Calculated properties

We ran PBEsol ΔSCF on HSE06 geometries on a Si atom (bonded to 1 H at 1.69 Å and 4 Si at 2.34 to 2.54 Å; bonded to the added H; 8.0 Å into the Si from the other interface) at interstitial H (charge -1; 8.9 Å into the Si from the interface) in a stack of Si(001) with an overlayer of SiO2 (remark: atoms' shifts narrowly missed their lab check; one small model of the interface; the frozen core made Si's shifts 12% too large in test molecules) and found that its core-level Si 2p binding-energy shift (relative to the same atom without the defect) is -0.45 eV, its initial-state part of the Si 2p shift (relative to the same atom without the defect) is -0.46 eV and its final-state (screening) part of the Si 2p shift (relative to the same atom without the defect) is 0.01 eV.